DFT results

Calculations on the point defect Rh_C in niobium monocarbide (NbC) (Fm-3m) (chemical potentials bounded by the elemental phases or spontaneous vacancy formation, competing compounds not considered) with optB86b-vdW on r²SCAN geometries (remark: not checked against measurements) yield a solution energy (Nb-rich, Rh from bulk Rh) of 3.27 eV and a solution energy (C-rich, Rh from bulk Rh) of 3.39 eV.
Calculations on the C_O–Ga_Zr pair in baddeleyite (zirconium dioxide) (global-minimum configuration found for each charge state) with DD-r²SCAN (remark: not checked against measurements) yield a relaxation volume (charge +1, Fermi level at the valence band top) of -0.6 Å³, a relaxation volume (charge +1, Fermi level at the conduction band bottom) of -0.3 Å³, a slope of the formation energy with tensile biaxial strain in the (001) plane (charge +1, Fermi level at the valence band top) of -150 meV/% and a slope of the formation energy with tensile strain under uniaxial stress along [100] (charge +1, Fermi level at the valence band top) of -87 meV/%.
Calculations on an O atom (bonded to 1 In and 2 Ga; 3.21 Å from the defect) at an O vacancy (charge +2; the missing O was bonded to 1 In and 2 Ga; nearest metals Ga at 1.7 Å, Ga at 2.3 Å, In at 2.5 Å, Ga at 3.0 Å and Ga at 3.2 Å) in amorphous InGaO_x (In/Ga = 1/5) with HSE06 on r²SCAN geometries (remark: such values missed their lab check; a learned potential made the glass; the sign means little, as η is near 1) yield a quadrupole coupling C_Q of ¹⁷O of -4.78 MHz.
With rev-vdW-DF2, we obtain for Si2H6(ad) → 2 SiH3(ad) on Si-terminated TaSi2(10-12), precovered with 11.8 Si per nm² (surface cell area 1.53 nm²) (remark: not checked against measurements) a reaction energy (each species adsorbed separately) of -1.29 eV.
Calculations on the Hf_Al–Si_Al pair in theta-aluminum oxide (C2/m) (charge -1, spin 1/2, on the Al site with 4 O at a mean 1.77 Å and the Al site with 6 O at a mean 1.93 Å, about Cs symmetry, nucleus: O with 2 Al at 1.76 to 1.78 Å and 1 Hf at 2.04 Å, 2.04 Å from the atom with the most spin, mean of 2 alike) with DD-PBE0 on HSE06 geometries yield an isotropic ¹⁷O hyperfine coupling a of -30.5 MHz, an axial ¹⁷O hyperfine coupling b (A∥ = a + 2b) of -7.73 MHz, a quadrupole coupling eQVzz/h of ¹⁷O of -1.80 MHz and a net spin on the atom (in its Voronoi cell) of 0.068 electrons.
With HSE06 on r²SCAN geometries, we obtain for Hf-substituted α-Ga2O3 (R-3c) ([Hf] = 1.3×10²¹ cm⁻³, 3.12% of Ga sites) (periodic neutral impurities, r2SCAN lattice of the undoped host, spin-orbit coupling neglected) (remark: not checked against measurements) a dopant scattering potential for electrons (rms matrix element times cell volume, between states 0.70 Å⁻¹ apart and 1.31 eV from the band edge) of 34 eV Å³.
Calculations on an O atom (bonded to 3 Ga; 3.53 Å from the defect) (the higher in coupling of 2 such) at interstitial H (charge -1; as a hydroxyl; nearest metals Ga at 2.4 Å, Ga at 2.4 Å, Ga at 2.5 Å, Ga at 3.0 Å and Ga at 3.2 Å) in amorphous Ga2O3 with HSE06 on r²SCAN geometries (remark: such values missed their lab check; a learned potential made the glass; metals trap two of the electrons) yield a quadrupole coupling C_Q of ¹⁷O of 5.70 MHz.
With RPBE//rev-vdW-DF2, we obtain for the reaction AlFI2* → AlI2* + F* on Al-terminated D023-ZrAl3(110) (remark: this method puts whole depositions too far uphill) a reaction energy (each species adsorbed separately) of 0.15 eV.
With HSE06-D3(BJ)//r²SCAN+rVV10, we obtain for the reaction GaCl3(g) → GaCl2* + Cl* (dissociative adsorption; GaCl2 goes to the Ge rest atom and Cl to the Ge adatom) at an adatom and the nearest rest atom (bare Ge and bare Ge) on 2×2 adatom structure of clean Ge(111) (1.66 nm² surface cell) (remark: not checked against measurements) an adsorption energy before reaction (negative if bound) of -2.02 eV and a reaction energy (from the separated reactants to the product) of -1.75 eV.
With DFT-r2SCAN, we obtain for an extra W atom in PSG with P:Si = 1:8 (defect charge +1, energetically preferred site of each cell, arithmetic mean over cells) (remark: the glass is a bond-switching model) a Bader charge of W of 2.71 e and a net spin moment of 1 μB.
With DFT-HSE06, we obtain for a near-interface O interstitial at Al2O3 on GaN(0001) (5.9 Å into the GaN from interface 1, the Ga face, (0001), of GaN against Al2O3, bonded to 4 Ga at charge +2, bonded to 3 Ga + 1 N at charge 0, Fermi level at the VBM of GaN, against O2 molecules) (remark: one site in one model; includes a wider rearrangement of the stack; the defect moves or rebonds away from this site; not checked against measurements) a formation energy (charge +2) of -1.21 eV and a formation energy (charge +1) of 0.30 eV.
With ωB97M-V/SMD//B3LYP-D4, we obtain for the breaking by water, helped by H3PO4, of the Si-Si bond of an edge Si(OH)2-Si on a ten-atom silicon cage capped with H (a (100)-face cluster model of silicon), in aqueous solution (3 additional explicit H₂O, etchant at 1 mol L⁻¹, associative reaction path) (remark: this method missed its lab check) a Gibbs energy of the product complex relative to the separated reactants (25 °C) of -67.3 kJ/mol.
Calculations on Co(CO)3(NO) on Co/Si-terminated CoSi(100) with 4.3 preadsorbed I atoms/nm² (surface cell area 1.17 nm²) with r²SCAN+rVV10//rev-vdW-DF2 (remark: the same calculation in rev-vdW-DF2 missed its lab check on clean surfaces; the surface itself rearranges; an adsorbed state may be short-lived; a pose with a barely broken bond is lower; it may split as it lands; the slab's lower magnetic state isn't used) yield a change in adsorption energy from the clean surface (positive if weaker) of 0.04 eV.
Calculations on the point defect Rh_Pb in tetragonal PTO (P4mm) with r²SCAN with HSE06 band edges (remark: a charge may not be stable; such peaks were too low in GaN) yield an emission peak if radiative (electron capture at charge 0) of 1.27 eV.
Calculations on gaseous Li4Rb4(OtBu)8 (from the P21 crystal, 2 f.u. per primitive cell) with rev-vdW-DF2 yield a dipole moment of 0.00 D, a mean Li-O bond length of 1.894 Å, a mean Rb-O bond length of 2.903 Å, a mean bridged Li-Li distance of 2.449 Å, a mean bridged Li-Rb distance of 3.216 Å and a mean bridged Rb-Rb distance of 4.070 Å.
With r²SCAN+rVV10 + harmonic transition-state theory, we obtain for an O vacancy near the interface between amorphous HfO2 and monolayer WS2, HfO2 on top (1.6 Å into the amorphous HfO2 from interface 2, total charge +1, reaction: H in the O vacancy → the vacancy + H on a nearby anion) (remark: one path at one site in one model; may include a change elsewhere in the stack; only H's modes are counted; no tunnelling; not checked against measurements) a kinetic isotope effect on the forward rate, hydrogen over deuterium (at 125 °C) of 1.8 and a kinetic isotope effect on the forward rate, hydrogen over deuterium (at 400 °C) of 1.5.
With DFT-HSE06, we obtain for substitutional nitrogen (N_O) near the interface in an amorphous HfO2-on-In3GaZn2O8 stack, both layers amorphous (d = 6.4 Å from interface 1 into a-In3GaZn2O8, first shell 1 Ga / 2 In / 1 Zn) (remark: one site in one model; includes a wider rearrangement of the stack; this method missed its lab check) an effective correlation energy U (charge +2) of 1.27 eV, an effective correlation energy U (charge +1) of -0.95 eV and an effective correlation energy U (charge 0) of 0.27 eV.
Calculations on barium zirconate (BaZrO3) (Pm-3m) (cubic perovskite, [100] uniaxial-stress tensile loading, transverse and shear stresses relaxed) with HSE06 on r²SCAN geometries (remark: the same calculation in r2SCAN missed its lab check; in r2SCAN an instability sets in before the peak) yield an ideal tensile strength (estimated at r2SCAN's peak strain) of 21.2 GPa.
Calculations on a Hf atom (in C8H25HfN4; bonded to 4 N, and to O and N of the surface) of reacted Hf(NMe2)4 (turned into C8H25HfN4 (with H from the slab, on N and O)) on aminated m-HfO2(001) with 3.8 bridging NH2/nm² and 3.8 bridging OH/nm² (adsorbed at a surface density of 0.95 × 10¹⁴ per cm²) with r²SCAN ΔSCF on r²SCAN+rVV10 geometries (remark: its lab check passed, but had no case like this; the surface is metastable, as it has a lower form; other products may be lower; less sure for a transition metal in a compound) yield a core-level Hf 4f7/2 binding-energy shift (relative to the substrate's own line) of -0.79 eV, an initial-state part of the Hf 4f7/2 shift (relative to the substrate's own line) of -0.79 eV and a final-state (screening) part of the Hf 4f7/2 shift (relative to the substrate's own line) of 0.00 eV.
Calculations on the Al_B–C_B pair in h-boron nitride (P63/mmc) (at the experimental lattice parameters, charge state +1) with DFT-r2SCAN (remark: such values missed their lab check) yield an initial-state N 1s binding-energy shift from the perfect crystal (one atom 0.8 Å from the defect's centre) of 1.51 eV, an initial-state N 1s binding-energy shift from the perfect crystal (one atom 1.9 Å from the defect's centre) of 2.47 eV, an initial-state N 1s binding-energy shift from the perfect crystal (one atom 2.1 Å from the defect's centre) of -0.33 eV, an initial-state N 1s binding-energy shift from the perfect crystal (one atom 2.6 Å from the defect's centre) of 2.43 eV, an initial-state N 1s binding-energy shift from the perfect crystal (one atom 2.8 Å from the defect's centre, the lower in value of 2 sorts there) of -0.51 eV and an initial-state N 1s binding-energy shift from the perfect crystal (one atom 2.8 Å from the defect's centre, the higher in value of 2 sorts there) of 2.19 eV.
With r²SCAN+rVV10, we obtain for N/Cl anion-codoped Pca21 ZrO2, N on 3.12% and Cl on 3.12% of the anion sublattice (Pbcm-mediated uniform switching, O displaced through the metal planes, Zr32O60N2Cl2 supercell, no external stress) (remark: not checked against measurements) a switching barrier of 110.3 meV per formula unit, an energy of the reversed state relative to the start, with the dopants left in place of 5.9 meV per formula unit and a spontaneous polarization (half the charge switched along c) of 62.4 μC/cm².
With LDA on r²SCAN+rVV10 geometries, we obtain for a free-standing (101) film of 8 cation layers cut from polar orthorhombic (Pca21) Hf0.5Zr0.5O2 (polar axis c, Hf and Zr in alternate planes, with 1 × (O replaced by NH) on each face per 37 Å² cell) (remark: not checked against measurements; includes the effect of the field from its faces' net charge; the bare film is only metastable; it may have no barrier to the lower form; only metastable) an energy change from the bare film (per O replaced by NH, taking up NH3 and giving off H2O, negative if favorable) of 0.851 eV.
With DFT-r2SCAN, we obtain for an O atom (bonded to 2 In and 2 Zn; 3.09 Å from the defect) at interstitial H (charge -1; as H on metal; nearest metals Zn at 1.5 Å, Zn at 1.8 Å, Zn at 1.9 Å, Zn at 2.9 Å and Zn at 3.4 Å) in amorphous InGaZnO_x (In/Ga/Zn molar ratio 2/1/3) (remark: such values missed their lab check; a learned potential made the glass; usually not the lowest form at this charge; includes a lasting rearrangement of the glass) a quadrupole coupling C_Q of ¹⁷O of -1.37 MHz and a field-gradient asymmetry η of 0.37.
Calculations on an O atom (of a hydroxyl; neighbours Ga at 1.94 Å (which has 5 O), Ga at 1.95 Å (5 O); H at 0.969 Å; 0.97 Å from the defect) at interstitial H (charge +1; as a hydroxyl; nearest metals Ga at 2.5 Å, Ga at 2.6 Å, Ga at 2.6 Å, Ga at 3.1 Å and Ga at 3.2 Å) in amorphous InGaZnO_x (In/Ga/Zn molar ratio 1/4/1) (broadening of 1 eV, energy axis shifted so the ZnO peak matches experiment) with r²SCAN with half a core hole (remark: not checked against measurements; a learned potential made the glass) yield a peak cross-section of the O K-edge absorption (1st of 3 peaks) of 0.95 Mb, a peak cross-section of the O K-edge absorption (2nd of 3 peaks) of 1.03 Mb and a peak cross-section of the O K-edge absorption (3rd of 3 peaks) of 0.89 Mb.
With LAK ΔSCF on r²SCAN geometries, we obtain for an In atom (neighbours O at 2.04, 2.14, 2.28, 2.41 and 2.58 Å; H at 1.78 Å; nearest metal In at 3.14 Å; 1.78 Å from the defect) at an O vacancy with one H 3.6 Å away (charge -1; as H on metal; the missing O was bonded to 2 In and 1 Zn; the metals nearest to the vacant site are Zn at 1.4 Å, Ga at 1.5 Å, In at 2.4 Å, Zn at 2.9 Å and Zn at 3.5 Å) in a-InGaZnO4 model prepared by cooling at 3 K/ps (remark: not checked against measurements; a learned potential made the glass; metals trap two of the electrons, and in HSE06 such forms are almost never as stable as charge +1; without the cell's charged background, about 0.2 eV higher per unit of positive charge) a core-level In 3d binding-energy shift (relative to its element's mean in the defect-free film) of 0.23 eV.
With r²SCAN-D4//ωB97X-D3(BJ), we obtain for the gas-phase dissociative ionization e⁻ + TiF2(NMe2)2 → TiF2(NMe2) + NMe2⁺ (rearranged) + 2 e⁻ (remark: not checked against measurements) a thermochemical threshold energy at 0 K of 9.18 eV.
With PBE0-D3(BJ)/SMD//B3LYP-D4 with no outer waters, we obtain for the aqueous conversion of [Cu(C6H5O3)(H2O)4]⁺ (octahedral, doublet, ligand bound by 1 carbonyl O and 1 phenolic O) to [Cu(C6H5O3)(H2O)3]⁺ (square pyramidal, doublet, ligand bound by 1 carbonyl O and 1 phenolic O) (balanced by liquid water; ligand, in any protonation state: maltolate) (remark: not checked against measurements) a standard Gibbs energy change at 25 °C of -6.4 kJ/mol.
Calculations on an O atom (neighbours Ga at 1.88 Å (which has 4 O), Ga at 1.99 Å (4 O), In at 2.21 Å (4 O); 5.85 Å from the defect) at an O vacancy holding one H (charge 0; as H on metal; the missing O was bonded to 4 In; nearest metals In at 2.0 Å, In at 2.3 Å, In at 2.4 Å, Ga at 3.4 Å and Ga at 3.6 Å) in amorphous InGaO_x (In/Ga = 1/2) with LAK on r²SCAN geometries (remark: a learned potential made the glass; it may ionize in a larger cell; this form is never the stable one in HSE06) yield a net s spin on the atom (in its PAW sphere) of 0.010 electrons and a net p spin on the atom (in its PAW sphere) of 0.021 electrons.
Calculations on a •Si≡SiO2 dangling-bond center close to the interface between SiO2 and (110)-oriented Si0.75Ge0.25 biaxially strained to Si (1.4 Å into the amorphous SiO2 from interface 1, total charge 0, reaction: Si-Cl + H2O → Si-OH + HCl) with HISS (remark: one path at one site in one model; not checked against measurements) yield a reaction energy (final less initial state) of 0.00 eV.
With DFT-r2SCAN, we obtain for a Ga atom (bonded to 4 O; 3.61 Å from the defect) at an O vacancy (charge 0; the missing O was bonded to 1 In and 2 Ga; nearest metals Ga at 1.5 Å, Ga at 1.8 Å, In at 2.9 Å, In at 2.9 Å and Zn at 3.2 Å) in amorphous In-Ga-Zn oxide (In:Ga:Zn = 1:2:1) (remark: not checked against measurements; a learned potential made the glass; with the core hole its sign may differ) an initial-state Ga 1s binding-energy shift (relative to its element's mean in the defect-free film) of -0.10 eV and an initial-state Ga 1s binding-energy shift (relative to the same atom without the defect) of 0.11 eV.
With DFT-r2SCAN, we obtain for the P_N–N_i pair in wurtzite gallium nitride (P63mc) (charge -1, C1 symmetry, local vibrational mode: the 2nd highest of 3 found about its light atoms, in a phonon gap) a share of the mode's kinetic energy (on the defect's N) of 0.59, a share of the mode's kinetic energy (on a Ga 1.98 Å from the defect's N) of 0.08, a share of the mode's kinetic energy (on the defect's P) of 0.07, a share of the mode's kinetic energy (on a Ga 2.15 Å from the defect's P) of 0.03, a share of the mode's kinetic energy (on a Ga 2.04 Å from the defect's N) of 0.02 and an angle of the motion from the c axis (for the defect's N) of 58 degrees.
Calculations on Se-substituted polar orthorhombic ZrO2 (Pca2_1) with Se on 1.56% of the anion sites (tetragonal-phase-mediated homogeneous ferroelectric switching, Zr32O63Se supercell, zero external stress) with r²SCAN+rVV10 (remark: not checked against measurements; the tetragonal structure is distorted) yield a switching barrier of 57.0 meV per formula unit, an energy of the reversed state relative to the start, with the dopants left in place of 0.0 meV per formula unit and a spontaneous polarization (half the charge switched along c) of 56.2 μC/cm².